Crystal, Symmetry, System, Theory, Remark, γ_surf [J/m2]
LiSrCaMg2AlN4, P2/m, (101) surface, r²SCAN, -, 0.93
GeSi3, P-3m1, (01-11) surface, r2SCAN+rVV10, may be polar, 1.42
Pd5Ge3, C2/c, (021) surface, r²SCAN, -, 1.02
MgIn2GeN4, I-42m, (110) surface, r²SCAN, -, 1.71